Computed values

the gas-phase dissociative ionization e⁻ + Fe(acac)2 → Fe(acac) + acac⁺ (rearranged) + 2 e⁻, acac: acetylacetonato / ωB97M-V//ωB97X-D3(BJ) (remark: not checked against measurements; a ground state's spin is unsure) / minimum energy thermochemically required for the reaction at 0 K: 13.19 eV
e + CuCl(OH) → Cl + Cu(OH)+ + 2e (dissociative ionization, gas phase) / CCSD(T)//ωB97X-D3(BJ) (remark: not checked against measurements) / minimum energy thermochemically required for the reaction at 0 K: 12.36 eV
gas-phase dissociative electron attachment e⁻ + CoCp(N2) → Co(N2) + Cp⁻ / ωB97M-V//ωB97X-D3(BJ) (remark: not checked against measurements; a ground state's spin is unsure; spin-contaminated) / minimum energy thermochemically required for the reaction at 0 K: 1.90 eV
dissociative attachment of a free electron to CFCl (gas phase, products CCl⁻ and F) / ωB97M-V//ωB97X-D3(BJ) (remark: not checked against measurements) / minimum energy thermochemically required for the reaction at 0 K: 3.86 eV
the gas-phase ion-pair formation e⁻ + PH(NHMe)2 → PH(NHMe)⁻ + NHMe⁺ (rearranged) + e⁻ / r²SCAN-D4//ωB97X-D3(BJ) (remark: not checked against measurements) / minimum energy thermochemically required for the reaction at 0 K: 8.48 eV
dissociative attachment of a free electron to RhCl4 (gas phase, products RhCl3⁻ and Cl) / r²SCAN-D4//ωB97X-D3(BJ) (remark: not checked against measurements; a ground state's spin is unsure) / minimum energy thermochemically required for the reaction at 0 K: -1.55 eV
gas-phase dissociative electron attachment e⁻ + InMe(NHMe) → InMe⁻ + NHMe / r²SCAN-D4//ωB97X-D3(BJ) (remark: not checked against measurements) / minimum energy thermochemically required for the reaction at 0 K: 1.02 eV
electron-impact fragmentation of TaCl(NH2) gas into the cation Ta(NH2)⁺ and the atomic anion Cl⁻ / CCSD(T)//ωB97X-D3(BJ) (remark: not checked against measurements; a ground state's spin is unsure) / minimum energy thermochemically required for the reaction at 0 K: 8.42 eV
the gas-phase dissociative ionization e⁻ + tBuCl → CH3CCl(CH2)CH3 + H⁺ + 2 e⁻, parent molecule: tert-butyl chloride / B2GP-PLYP-D3(BJ)//ωB97X-D3(BJ) (remark: this method's mean absolute error is over its lab check's limit) / minimum energy thermochemically required for the reaction at 0 K: 17.79 eV
electron-impact fragmentation of WCl2Br gas into the cation WClBr⁺ and the atomic anion Cl⁻ / ωB97M-V//ωB97X-D3(BJ) (remark: not checked against measurements) / minimum energy thermochemically required for the reaction at 0 K: 8.85 eV
the gas-phase dissociative electron attachment e⁻ + HfH(vinyl)3 → Hf(vinyl)3 + H⁻ / PBE0-D3(BJ)//ωB97X-D3(BJ) (remark: not checked against measurements) / minimum energy thermochemically required for the reaction at 0 K: 2.64 eV
dissociative (e,2e) ionization of gas-phase AlH(OH2) to H2O⁺ and neutral AlH / ωB97M-V//ωB97X-D3(BJ) (remark: not checked against measurements; a structure keeps a stray imaginary mode) / minimum energy thermochemically required for the reaction at 0 K: 12.84 eV